GGA-PBE gives a neutral missing manganese atom in manganese sulfide (MnS) (space group R-3m) (simulation box of 28 atoms) a mean outward shift of the defect site's first shell of neighbours of 0.138 Å and a largest shift of a host atom of 0.150 Å.

GGA-PBE gives neutral antisite aluminum on the antimony sublattice in ordered AlSb0.5P0.5 (space group P-4m2) (simulation box of 32 atoms) a mean outward shift of the defect site's first shell of neighbours of -0.059 Å and a largest shift of a host atom of 0.183 Å.

GGA-PBE gives a neutral missing iridium atom in Ir2Pd (space group I4/mmm) (simulation box of 27 atoms) a mean outward shift of the defect site's first shell of neighbours of -0.051 Å and a largest shift of a host atom of 0.115 Å.

GGA-PBEsol predicts that neutral antisite indium on the phosphorus sublattice in ordered InP0.5As0.5 (space group P3m1) (simulation box of 36 atoms) has a mean outward shift of the defect site's first shell of neighbours of 0.164 Å and a largest shift of a host atom of 0.181 Å.

PBE+D3(BJ) gives a neutral Hf vacancy (site 3 of 3) in Hf3ZrSe8 (space group P2/m) (24-atom cell) a mean outward shift of the defect site's first shell of neighbours of -0.054 Å and a largest shift of a host atom of 0.106 Å.

GGA-PBE predicts that neutral antisite sulfur on the tin sublattice (next to 6 S) in ordered SnS1.75Se0.25 (space group R3m) (simulation box of 24 atoms) has a mean outward shift of the defect site's first shell of neighbours of -0.114 Å and a largest shift of a host atom of 0.128 Å.

rVV10 gives a neutral missing selenium atom (next to 3 Ge) in ordered Sn0.5Ge0.5Se (space group Pmn21) (simulation box of 32 atoms) a mean outward shift of the defect site's first shell of neighbours of -0.431 Å and a largest shift of a host atom of 0.517 Å.

GGA-PBEsol gives a neutral missing magnesium atom (site 1 of 2) in Mg4Ta2Se9 (space group P-3c1) (simulation box of 30 atoms) a mean outward shift of the defect site's first shell of neighbours of -0.003 Å and a largest shift of a host atom of 0.164 Å.

DFT-LDA predicts that a neutral missing nitrogen atom (next to 1 Al and 5 Sc) in ordered Sc0.75Al0.25N (space group Cmmm) (simulation box of 32 atoms) has a mean outward shift of the defect site's first shell of neighbours of 0.063 Å and a largest shift of a host atom of 0.125 Å.

GGA-PBE gives a neutral missing gallium atom (12-fold site) in YCoGa5 (space group P4/mmm) (simulation box of 28 atoms) a mean outward shift of the defect site's first shell of neighbours of -0.028 Å and a largest shift of a host atom of 0.056 Å.

r²SCAN predicts that neutral antisite tin on the tellurium sublattice in rock-salt tin telluride (simulation box of 32 atoms) has a mean outward shift of the defect site's first shell of neighbours of -0.081 Å and a largest shift of a host atom of 0.081 Å.

GGA-PBEsol predicts that a neutral missing arsenic atom (site 2 of 5) in In2Al4NAs5 (space group P3m1) (simulation box of 36 atoms) has a mean outward shift of the defect site's first shell of neighbours of -0.291 Å and a largest shift of a host atom of 0.320 Å.

GGA-PBE predicts that a neutral missing gallium atom in In2GaAs3 (space group P3m1) (simulation box of 24 atoms) has a mean outward shift of the defect site's first shell of neighbours of -0.196 Å and a largest shift of a host atom of 0.482 Å.

PBE+D3(BJ) gives a neutral missing selenium atom (3-fold site) in rhombohedral antimony selenide (space group R-3m) (simulation box of 35 atoms) a mean outward shift of the defect site's first shell of neighbours of -0.133 Å and a largest shift of a host atom of 0.155 Å.

GGA-PBE predicts that a neutral missing magnesium atom in Na6MgO4 (space group P63mc) (simulation box of 44 atoms) has a mean outward shift of the defect site's first shell of neighbours of 0.159 Å and a largest shift of a host atom of 0.214 Å.

GGA-PBE gives a neutral missing antimony atom in ordered GaSb0.75P0.25 (space group P-43m) (simulation box of 32 atoms) a mean outward shift of the defect site's first shell of neighbours of -0.302 Å and a largest shift of a host atom of 0.839 Å.

DFT-LDA gives neutral antisite cadmium on the zinc sublattice in ordered Zn0.25Cd0.75Te (space group P-43m) (simulation box of 32 atoms) a mean outward shift of the defect site's first shell of neighbours of 0.147 Å and a largest shift of a host atom of 0.147 Å.

PBE+D3(BJ) predicts that a neutral missing sulfur atom (next to 3 Ti) in TiMoS2Se2 (space group P3m1) (simulation box of 24 atoms) has a mean outward shift of the defect site's first shell of neighbours of 0.245 Å and a largest shift of a host atom of 0.586 Å.

GGA-PBEsol predicts that neutral antisite aluminum on the gallium sublattice in CuPt-ordered Ga0.5Al0.5As (simulation box of 28 atoms) has a mean outward shift of the defect site's first shell of neighbours of -0.006 Å and a largest shift of a host atom of 0.006 Å.

r²SCAN predicts that a neutral missing phosphorus atom in CaCuP (space group P63/mmc) (simulation box of 24 atoms) has a mean outward shift of the defect site's first shell of neighbours of 0.132 Å and a largest shift of a host atom of 0.132 Å.

r²SCAN gives neutral antisite tellurium on the zinc sublattice in ordered Hg0.75Zn0.25Se0.5Te0.5 (space group P1) (simulation box of 32 atoms) a mean outward shift of the defect site's first shell of neighbours of 0.252 Å and a largest shift of a host atom of 0.673 Å.

PBE+D3(BJ) gives neutral antisite selenium on the sulfur sublattice (site 5 of 5) in ordered MoS1.25Se0.75 (space group P3m1) (simulation box of 36 atoms) a mean outward shift of the defect site's first shell of neighbours of 0.042 Å and a largest shift of a host atom of 0.047 Å.

r²SCAN predicts that a neutral missing nitrogen atom in tantalum nitride (TaN) (space group P63/mmc) (simulation box of 36 atoms) has a mean outward shift of the defect site's first shell of neighbours of -0.009 Å and a largest shift of a host atom of 0.043 Å.

GGA-PBE predicts that a neutral Mn vacancy (next to 6 Se) in Mn4SSe7 (space group R3) (24-atom cell) has a mean outward shift of the defect site's first shell of neighbours of 0.057 Å and a largest shift of a host atom of 0.063 Å.